Compound & Space group & System & Theory & Result & experiment \\
\hline
rhombohedral LuTlO₂ & No. 166 & - & DFT (r2SCAN) & calculated band gap 1.4 eV & - \\
hexagonal Ti₂Hf₃Si₃ & No. 193 & - & DFT (r2SCAN) & shear modulus 103 GPa; Young's modulus 252 GPa & - \\
Ti2Ta2O9 & Cmmm & - & r2SCAN+U & formation energy -3.2 eV/atom & - \\
trigonal WSnNaCs₄O₃F₉ & No. 156 & - & hybrid DFT (HSE06) & calculated band gap 4.5 eV & - \\
orthorhombic Au₄Pd₄NiTa (0 1 0) & No. 65 & spin-restricted & DFT (r2SCAN) & work function 5.1 eV & - \\
orthorhombic OsSi₂ & No. 64 & - & DFT (r2SCAN) & net magnetic moment 0.0 μB/atom & - \\
cubic La₃Li₃Sb₄ (2 1 1) & No. 220 & - & DFT (r2SCAN) & surface energy 0.5 J/m2 & - \\
cubic Hg₄CaK₆Se₄ & No. 215 & - & r2SCAN+rVV10 & density 4.84 g/cm³; energy above competing phases 120 meV/atom; cohesive energy 2.40 eV/atom & - \\
rhombohedral In₄CdP₄S (10-11) & No. 160 & - & r2SCAN+rVV10 & surface energy 1.0 J/m2 & - \\
Cs4NbSbS3 & R3m & - & hybrid DFT (HSE06) & calculated band gap 1.9 eV & - \\
triclinic Mo₄KSe₂S₆ & No. 2 & - & DFT (r2SCAN) & formation energy -0.9 eV/atom & - \\
PbSc4Hf2O12 & P1 & - & DFT (r2SCAN) & volume 12 Å³/atom & - \\
cubic MnMg₃O₄ & No. 221 & Hᵢ & r2SCAN+U & binding energy of one added H atom -3.22 eV; volume that one added H atom takes up 3.9 Å³; change of the cell's net moment with one H atom added 1 μB & - \\
monoclinic SnCuCsO₃ & No. 15 & - & r2SCAN+rVV10 & volume 20 Å³/atom & - \\
trigonal RhZn₂CuO₄ & No. 164 & - & hybrid DFT (HSE06) & volume 12 Å³/atom & - \\
alpha-PbO₂ & - & - & hybrid DFT (HSE06) & calculated band gap 0.2 eV & PbO2 (β, P42/mnm): optical gap 1.7 eV \\
orthorhombic Sc₃KS₅ & No. 62 & - & r2SCAN+rVV10 & bulk modulus 41 GPa & - \\
Y3Pd20Si6 & Fm-3m & - & DFT (r2SCAN) & shear modulus 49 GPa; Young's modulus 133 GPa & - \\
orthorhombic HfAgCsSe₂S & No. 62 & - & r2SCAN+rVV10 & bulk modulus 37 GPa & - \\
monoclinic GdK₃I₆ & No. 5 & - & hybrid DFT (HSE06) & calculated least direct gap 4.37 eV; calculated band gap with spin-orbit coupling 3.82 eV & - \\
Cu4Mo5O17 & P-1 & - & hybrid DFT (HSE06) & net magnetic moment 0.0 μB/atom & - \\
trigonal VGeSi & No. 153 & - & DFT (r2SCAN) & density 6.24 g/cm³; energy above competing phases 109 meV/atom; cohesive energy 4.65 eV/atom; states at Fermi level 0.45 per eV per atom & - \\
orthorhombic Ba₂Si₂P & No. 69 & - & hybrid DFT (HSE06) & calculated band gap 0.0 eV & - \\
TlGeCl3 & Pna21 & - & r2SCAN+rVV10, without spin-orbit coupling, averaged at 300 K, over all directions & mean hole mass 0.62 mₑ & - \\